| Crystal | Space group | Method | Remark | Result |
|---|---|---|---|---|
| YNi2Ge2 | P4/nmm | r2SCAN | - | mean Bader basin volume (Y) 14.9 Å³; mean Bader basin volume (Ni) 14.4 Å³; mean Bader basin volume (Ge) 17.5 Å³ |
| K3BrCl2 | P-3m1 | r²SCAN+rVV10 shifted to the HSE06 gap | - | onset of direct absorption at 1 per μm 5.94 eV; calculated onset above band gap 0.05 eV; onset of direct absorption at 10 per μm 6.96 eV; direct absorption at 589 nm 0.00 per μm; efficiency of an ideal solar cell 0.5 μm thick by direct absorption 0.0 % |
| FeU2Se5 | C2/c, monoclinic | r2SCAN | - | sizes of spin moments (with spin-orbit coupling, Fe) 3.42 μB; sizes of spin moments (with spin-orbit coupling, U) 1.94 μB |
| Y2PtCuAl4 | Amm2, orthorhombic | r2SCAN | - | states at the Fermi level 0.23 per eV per atom |
| Sc3Zn4Ga2 | C2/m, monoclinic | r2SCAN | - | formation energy -0.53 eV per atom |
| Zr5ZnSb2 | I4/mcm, tetragonal | r2SCAN | - | unscreened plasma energy of free electrons 2.67 eV; least unscreened plasma energy over polarisations 2.05 eV; lowest plasmon 16.98 eV; plasmonic quality −ε1/ε2 at 633 nm 0.24; sunlight absorbed by an opaque piece 45 %; daylight through a 10 nm film 37 % |
| RbGaSn2F8 | P-1, triclinic | r²SCAN+rVV10 | - | electron density of states mass 0.65 m_e; effective density of conduction states at 300 K 1.3e+19 per cm³; distance to the next conduction band 1.14 eV; hole mass 1.7 m_e; hole density of states mass 4.0 m_e; effective density of valence states at 300 K 2e+20 per cm³ |
| RbK2YI6 | R3, rhombohedral | r²SCAN+rVV10 | - | electrons per atom (filled shells, Rb 4p) 6.0; band centre from the valence band top (filled shells, Rb 4p) -9.61 eV; electrons per atom (filled shells, K 3p) 6.0; band centre from the valence band top (filled shells, K 3p) -12.46 eV; electrons per atom (filled shells, Y 4d) 1.7; electrons per atom (filled shells, I 5p) 5.6 |
| Zr2Ru5ZnB2 | P4/mbm, tetragonal | r2SCAN | - | quadrupole coupling size (Zn) 2.91 MHz; highest NQR line (Zn) 0.873 MHz; field gradient Vzz (B) 0.20 ×10²¹ V/m²; field gradient's asymmetry (B) 0.37; quadrupole coupling size (B) 0.195 MHz; highest NQR line (B) 0.099 MHz |
| C5H11NO | P2_1/c, monoclinic | r²SCAN+rVV10 | - | mean electron effective mass 16.00 electron masses |
| Mn3Ni12Sb | P4/mmm, tetragonal | r2SCAN | - | calculated band gap with spin-orbit coupling 0.00 eV |
| VCo4Ga5 | P4/mmm, tetragonal | r2SCAN | metallic, and in good metals electrons carry most of the heat | bulk over shear modulus 1.76; longitudinal sound speed 5.67 km/s; transverse sound speed 3.22 km/s; mean sound speed 3.58 km/s; Debye temperature 463 K; minimum lattice thermal conductivity 1.3 W/(m K) |
| ScAl2F9 | P-3m1 | r²SCAN + SOC | - | valence spin splitting 0.00 meV; valence spin splitting coefficient α 0.00 eV Å; conduction spin splitting 0.00 meV; conduction spin splitting coefficient α 0.00 eV Å |
| AgAuCr2Se4 | P-6m2, hexagonal | r2SCAN | - | field gradient Vzz (Ag) -20.8 ×10²¹ V/m²; field gradient's asymmetry (Ag) 0.00; field gradient Vzz (Cr) 1.28 ×10²¹ V/m²; field gradient's asymmetry (Cr) 0.00; quadrupole coupling size (Cr) 4.65 MHz; highest NQR line (Cr) 2.32 MHz |
| Ca2Rh6B | Fm-3m, cubic | r2SCAN | - | reflectance (450 nm) 64 %; reflectance (550 nm) 63 %; reflectance (633 nm) 71 %; reflectance (650 nm) 73 % |
| Ir2FeAl | Fm-3m, cubic | r2SCAN | - | states at Fermi level with spin-orbit coupling 0.52 per eV per atom; cohesive energy with spin-orbit coupling 5.84 eV/atom |